First-principles data

compound; system; theory; remark; result
reaction Si3H8* → SiH3SiH2* + SiH3* on Si-terminated MnP-type RhSi(011) (axes b < a < c) precovered with 10.1 F per nm²; slab cell with a surface area of 1.58 nm²; RPBE//rev-vdW-DF2; "the layer has a lower arrangement that the search missed; the surface itself rearranges; counts from the reactant's rearranged layer; the top may be too high, as its layer is in a higher form than the reactant's; may include a further rebuilding of the surface; only an estimate, as no saddle converged"; apparent activation energy relative to the gas-phase reactant 2.11 eV
monoclinic HfO2; Tc on Hf's site, charge +1, spin 1, about C1 symmetry, nucleus: Hf with 7 O at 2.03 to 2.24 Å, 3.41 Å from the atom with the most spin; r2SCAN on HSE06 geometries; -; integrated spin magnetization in the atom's Voronoi volume 0.004 electrons
otherwise clean AlSb(110) surface; "reaction PH3(g) + CH3* → PH2* + CH4(g) (exchange with a surface group; the molecule's H atom bonds to the surface group's C atom, and the rest of the molecule stays on the surface) at a surface Al atom, H bonded to a neighbouring Sb, A = 1.61 nm² per cell"; RPBE//r2SCAN+rVV10; "not checked against measurements; the barrier may be largely the molecule's release from another site"; "activation barrier relative to the adsorbed state 1.30 eV; ΔE‡ measured from the infinitely separated reactants 0.83 eV; ΔE‡_rev (adsorbed products) 1.01 eV"
amorphous InGaZnO4 surface with 6.9 OH groups per nm²; "band of the bend of OH bonded to two Zn (the lower in wavenumber of 2 such; one mode per cell) at the reacting site after the step O-H* + O-ZnEt* → (O)2Zn* + C2H6 (earlier: ZnEt2 binds at O-H and loses Et as C2H6), 1.2 nm² per periodic cell"; rev-vdW-DF2; "such values missed their lab check in r2SCAN+rVV10; one small patch, and a learned potential made the glass; the product may have lower forms; less sure, as it couples to atoms that were held"; ω_harm 731 cm⁻¹
reactant complex of the gas-phase protolysis Rh(hfac)(CO)2 + N2H4 → Rh(NH2NH)(CO)2 + Hhfac; "singlet; Hhfac: hexafluoroacetylacetone (enol), hfac: hexafluoroacetylacetonate"; ωB97X-D3(BJ); -; "hydrogen–oxygen distance for the bond that the reaction forms 2.14 angstrom; Mayer bond order for the hydrogen–oxygen bond established in the course of the reaction 0.00"
amorphous Ga-Zn-O with Ga:Zn = 1:5; 12 Ga atoms, defect-free, melt-quenched sample 5; HSE06 on r2SCAN geometries; "such values missed their lab check; a learned potential made the glass"; mean absolute ⁷¹Ga quadrupolar coupling constant C_Q over all sites 14.2 MHz
Zr(N(CH3)2)Cp adsorbed on Al-terminated D023-ZrAl3(110); -; RPBE//rev-vdW-DF2; the same calculation in rev-vdW-DF2 missed its lab check; ΔE_form (ref. Zr(s), CH4(g), NH3(g), H2(g)) 6.31 eV
isolated Al adatom on strained Cu(100) (in-plane ε_xx = ε_yy = −3%); -; PBEsol; the same calculation in r2SCAN+rVV10 missed its lab check on metal adatoms; adatom binding energy relative to the free atom (negative = bound) -3.731 eV